Simulation summary

Zr-Tc-In compound Zr2TcIn [P4/mmm, tetragonal] by r2SCAN -> elastic shear modulus 61 GPa, Young's modulus 158 GPa
MnTi2O2(PO4)2 [P21/c] by r2SCAN+U -> elastic shear modulus 56 GPa, Young's modulus 142 GPa
chalcopyrite BeSiP2 by r2SCAN -> elastic shear modulus 76 GPa, Young's modulus 183 GPa
Hf-Ni-Ga compound Hf6NiGa2 [P-62m, hexagonal] by r2SCAN -> elastic shear modulus 74 GPa, Young's modulus 186 GPa
Ti-In-Al compound Ti5In4Al [P4/mmm, tetragonal] by r2SCAN -> elastic shear modulus 61 GPa, Young's modulus 153 GPa
Hf2NbC (hafnium niobium carbide) [R-3m, rhombohedral] by r2SCAN -> elastic shear modulus 73 GPa, Young's modulus 189 GPa
Zr3RhO (zirconium rhodium oxide) [Cmcm, orthorhombic] by r2SCAN+rVV10 -> elastic shear modulus 78 GPa, Young's modulus 202 GPa
Y-Ni-Zn compound Y2Ni5Zn12 [R-3m, rhombohedral] by r2SCAN -> elastic shear modulus 54 GPa, Young's modulus 141 GPa